| formula | space group | system | method | average outward movement of the atoms coordinating the defect site [angstrom] | displacement d_max of the most displaced host atom [angstrom] |
|---|---|---|---|---|---|
| BaTiO3 | Pm, monoclinic | neutral Vac_{Ba}, (001)-oriented, in-plane biaxial strain of -1%, supercell size 30 atoms | GGA-PBEsol | 0.039 | 0.081 |
| Sn3GeSi2N8 | Pm | neutral Sn vacancy (site 2 of 3), 28-atom cell | GGA-PBEsol | 0.077 | 0.292 |
| GaAl5N6 | R3 | neutral Ga-on-Al antisite (site 3 of 3), 48-atom cell | GGA-PBE | 0.055 | 0.061 |
| SnBiSbSe4 | R3m, rhombohedral | neutral Sn_{Se} (next to 3 Bi and 3 Sb), 28-atom supercell | rev-vdW-DF2 | 0.000 | 0.304 |
| InAl3N4 | P3m1 | neutral In vacancy, 32-atom cell | GGA-PBE | 0.087 | 0.214 |
| PtPdSi2 | Pmn2_1, orthorhombic | neutral Vac_{Si} (site 2 of 2), 32-atom supercell | DFT-LDA | -0.004 | 0.112 |
| Mg2CdZnS4 | R3m, rhombohedral | neutral Vac_{S} (next to 3 Mg and 1 Zn), 32-atom supercell | r²SCAN | -0.228 | 0.586 |
| hexagonal HfB2 | - | neutral Vac_{B}, 24-atom supercell | GGA-PBEsol | 0.041 | 0.041 |
| Sn3SiGe4 | P3m1 | neutral Sn vacancy (site 3 of 3), 32-atom cell | GGA-PBE | -0.412 | 0.543 |
| ordered PbS0.5Se0.5 | Pmm2, orthorhombic | neutral S_{Se}, 32-atom supercell | GGA-PBEsol | -0.045 | 0.063 |
| FePtPd2Ni4 | Pmm2 | neutral Fe vacancy, under -0.5% of biaxial strain in the (010) plane ({100} on the underlying tetragonal axes), 32-atom cell | GGA-PBEsol | -0.024 | 0.116 |
| Ga3Se2S | Cm, monoclinic | neutral Vac_{S} (site 1 of 2), 36-atom supercell | PBE+D3(BJ) | -0.238 | 0.418 |
| Si2GeN4 | P21/m | neutral Si-on-Ge antisite, 42-atom cell | GGA-PBEsol | -0.081 | 0.094 |
| YMo4N5 | P4/mmm | neutral Mo vacancy, 30-atom cell | GGA-PBEsol | 0.092 | 0.260 |
| WO3 | P-421m | neutral W vacancy, 32-atom cell | DFT-LDA | -0.352 | 2.333 |
| LaYAl2O6 | R32, rhombohedral | neutral Vac_{Al}, 40-atom supercell | GGA-PBE | 0.144 | 0.608 |
| Al3PAs2 | Cm, monoclinic | neutral Vac_{Al} (site 4 of 6), 36-atom supercell | GGA-PBE | -0.104 | 0.208 |
| Mg17La2 | P6_3/mmc, hexagonal | neutral Vac_{La} (18-fold site), 38-atom supercell | GGA-PBE | 0.024 | 0.158 |
| ordered Zn0.25Cd0.75S | P-43m, cubic | neutral Vac_{Zn}, 32-atom supercell | r²SCAN | 0.000 | 0.051 |
| InAl2N3 | P3m1, trigonal | neutral Vac_{N} (site 3 of 6), 48-atom supercell | r²SCAN | 0.022 | 0.472 |
| WPtS3Te | P3m1, trigonal | neutral Pt_{W}, 24-atom supercell | rev-vdW-DF2 | 0.046 | 0.151 |
| Al4Hf2C5 | R-3m, rhombohedral | neutral Vac_{C} (next to 6 Hf), 33-atom supercell | GGA-PBE | 0.112 | 0.117 |
| Pb5CdS5Te | P1 | neutral Pb vacancy (site 3 of 5), 24-atom cell | GGA-PBE | 0.061 | 0.203 |
| GeSi11 | Cm, monoclinic | neutral Vac_{Si} (site 3 of 11), 36-atom supercell | GGA-PBEsol | -0.240 | 0.302 |